Calculated properties

With LDA, we obtain for a sheet of MoSeTe (remark: doubtful) an ionization energy of 5.78 eV. Calculations on ZrTi5N6 (C2/m) with PET-OMat-S (machine-learned potential) yield a bulk modulus B of 259 GPa. Calculations on Al2InGaO6 (P-6m2) with MACE-MPA-0+D3(BJ) (machine-learned potential) yield a formation energy of -2.21 eV/atom. With PBEsol, we obtain for Hf6O (P-31c) (+1% biaxial strain in the (0001) plane) a cell volume per atom of 19.2 Å³/atom. With r2SCAN, we obtain for ThPt2Si2 (P4/nmm) (-1% (001) biaxial strain) a cell volume per atom of 17.8 Å³/atom. With PBE, we obtain for an isolated sheet of InGaSe2 (in-plane strain: -0.75%, biaxial) (remark: doubtful) a CBM depth below vacuum of 4.46 eV. Calculations on AgLi2F3 (Immm) (pressurized to 4.5 GPa) with PET-OMat-S (machine-learned potential) yield a cell volume per atom of 10.6 Å³/atom. Calculations on Ca2TiMnO6 (P4/mmm) (pressurized to 12 GPa) with LDA (remark: not the ground state) yield a cell length a of 3.691 Å, a c of 7.329 Å, a ρ of 4.639 g cm⁻³, a mean NN distance of 1.971 Å, a minimum distance from O to its nearest neighbors of 1.786 Å and a first-shell O bond distance (max.) of 1.878 Å. With PBE, we obtain for sphalerite (ZnS) (uniaxial strain ∥ [111]: +0.8%) a computed E_g^dir of 2.186 eV. Experiment gives unstrained ZnS (zinc blende, F-43m) a band gap of 3.68 eV (direct, bulk). Calculations on Ge4S2SeTe (Pm) with rev-vdW-DF2 (remark: doubtful) yield an average electron effective mass of 0.50 m0. Calculations on MnAuNiIn (F-43m) with PBEsol yield a cell volume per atom of 15.4 Å³/atom. Calculations on AlInP2 (P-3m1) with r2SCAN+D3(BJ) yield an electronic DOS in a window of about ±0.2 eV centered on the Fermi energy of 0.384 states/eV per atom.